{"formula": "Mg4ZnO5 (magnesium zinc oxide)", "sg": "C2/m", "xc": "GW (G0W0@r2SCAN)", "computed band gap [eV]": 6.48}
{"formula": "Ag2 Ge1 Hg1 Se3 Te1", "sg": "Cm", "xc": "r²SCAN", "computed band gap [eV]": 0.00}
{"formula": "YbTaO4", "sg": "P2/c", "xc": "r²SCAN", "computed band gap [eV]": 0.94}
{"formula": "La3AlO6", "sg": "Cmc21", "xc": "HSE", "computed band gap [eV]": 5.80}
{"formula": "P2 Se3", "sg": "C2/m", "xc": "G0W0 with spin-orbit coupling", "computed band gap [eV]": 0.53}
{"formula": "In4SnO7", "sg": "Pmn21", "xc": "GW (G0W0@HSE06)", "computed band gap [eV]": 2.97}
{"formula": "PbS3 (lead sulfide)", "sg": "Aea2", "xc": "r2SCAN+rVV10", "computed band gap [eV]": 1.23}
{"formula": "Pb3CrO6 (lead chromium oxide)", "sg": "Cmc21", "xc": "HSE", "computed band gap [eV]": 2.39}
{"formula": "Cl1 I2 Y1", "sg": "C2/m", "xc": "HSE", "computed band gap [eV]": 3.76}
{"formula": "Rb2Ge2S5", "sg": "C2/c", "xc": "HSE", "computed band gap [eV]": 3.58}
{"formula": "intermetallic Zr2Mn12GaSn11", "sg": "P-6m2", "xc": "r²SCAN", "computed band gap [eV]": 0.00}
{"formula": "Ti4SnSb (titanium tin antimonide)", "sg": "I4mm", "xc": "r²SCAN", "computed band gap [eV]": 0.00}
{"formula": "VRe2O9 (vanadium rhenium oxide)", "sg": "Cmc21", "xc": "HSE", "computed band gap [eV]": 3.22}
{"formula": "Magnéli phase V5O9", "xc": "HSE", "computed band gap [eV]": 0.84, "measured": "band gap 0.2 eV"}
{"formula": "K6SrBr8 (potassium strontium bromide)", "sg": "Fm-3m", "xc": "r²SCAN", "computed band gap [eV]": 5.20}
{"formula": "AlPO4", "sg": "P21", "xc": "DD-r2SCANH", "computed band gap [eV]": 10.61, "measured": "AlPO4 (phase not stated): optical gap 8.1 eV"}
{"formula": "LiAgGaF5 (lithium silver gallium fluoride)", "sg": "C2/c", "xc": "HSE", "computed band gap [eV]": 4.64}
{"formula": "BiRuTe (bismuth ruthenium telluride)", "sg": "P21/c", "xc": "G0W0 with spin-orbit coupling", "computed band gap [eV]": 0.52}
{"formula": "BaBe2N2 (barium beryllium nitride)", "sg": "I4/mcm", "xc": "HSE", "computed band gap [eV]": 2.34}
{"formula": "MgAl10O16 (magnesium aluminum oxide)", "sg": "R3m", "xc": "HSE", "computed band gap [eV]": 6.62}
{"formula": "Gd2S3-type Y2O3", "sg": "Pnma", "xc": "HSE", "computed band gap [eV]": 4.27, "measured": "Y2O3 (cubic, Ia-3): band gap 5.6 eV"}
{"formula": "Tl4V2O7 (thallium vanadium oxide)", "sg": "P-3m1", "xc": "DD-RSH-CAM with spin-orbit coupling", "computed band gap [eV]": 3.64}
{"formula": "Pb3SnTe4 (lead tin telluride)", "sg": "R-3m", "xc": "HSE", "computed band gap [eV]": 0.89}
{"formula": "ullmannite-type IrSbSe", "sg": "P213", "xc": "HSE", "computed band gap [eV]": 1.92}
{"formula": "Mn2V3O8 (manganese vanadium oxide)", "sg": "P63", "xc": "HSE", "computed band gap [eV]": 2.34}
{"formula": "Be1 Cu2 Ge1 Se4", "sg": "I-4", "xc": "an optimally tuned hybrid with spin-orbit coupling", "computed band gap [eV]": 1.38}
{"formula": "wurtzite-derived BeSiN2", "xc": "r2SCAN+rVV10", "computed band gap [eV]": 5.75}
{"formula": "C6 N6 O3", "sg": "P21", "xc": "r2SCAN+D4", "computed band gap [eV]": 2.92}
{"formula": "KMgPO4·6H2O", "sg": "P21", "xc": "HSE", "computed band gap [eV]": 6.65}
{"formula": "La3 N2 Sb1", "sg": "Pmmn", "xc": "HSE", "computed band gap [eV]": 0.18}
{"formula": "Al2 C1 S1", "sg": "R-3m", "xc": "DD-r2SCANH", "computed band gap [eV]": 4.02}
{"formula": "HgCdO2 (mercury cadmium oxide)", "sg": "C2/m", "xc": "G0W0 with spin-orbit coupling", "computed band gap [eV]": 2.03}